Calculated properties

- gaseous Sn(SiH3)4, name: tetrakis(silyl)tin: binary-encounter-Bethe (BEB) theory on G0W0 levels//ωB97X-D3(BJ) (remark: not checked against measurements) electron energy at the ionization cross section maximum 55 eV
- gaseous BF(NH2), name: amidofluoroboron: binary-encounter-Bethe (BEB) theory on G0W0 levels//ωB97X-D3(BJ) (remark: not checked against measurements) electron energy at the ionization cross section maximum 88 eV
- gaseous GaMe3(NHMe2), name: (dimethylamine)trimethylgallium: binary-encounter-Bethe (BEB) theory on G0W0 levels//ωB97X-D3(BJ) (remark: not checked against measurements) electron energy at the ionization cross section maximum 73 eV
- gaseous TeMe(NCO), name: (isocyanato)(methyl)tellurium: binary-encounter-Bethe (BEB) theory on G0W0 levels//ωB97X-D3(BJ) (remark: not checked against measurements) electron energy at the ionization cross section maximum 72 eV
- gaseous ZnMe(CH2SiMe3), name: methyl(trimethylsilylmethyl)zinc: binary-encounter-Bethe (BEB) theory on G0W0 levels//ωB97X-D3(BJ) (remark: not checked against measurements) electron energy at the ionization cross section maximum 72 eV
- gaseous GeClBr, name: bromochlorogermylene: binary-encounter-Bethe (BEB) theory on G0W0 levels//ωB97X-D3(BJ) (remark: not checked against measurements) electron energy at the ionization cross section maximum 60 eV
- gaseous Ca(allyl), name: (allyl)calcium: binary-encounter-Bethe (BEB) theory on G0W0 levels//ωB97X-D3(BJ) (remark: not checked against measurements) electron energy at the ionization cross section maximum 54 eV
- gaseous AsClBr2, name: dibromochloroarsine: binary-encounter-Bethe (BEB) theory on G0W0 levels//ωB97X-D3(BJ) (remark: not checked against measurements) electron energy at the ionization cross section maximum 62 eV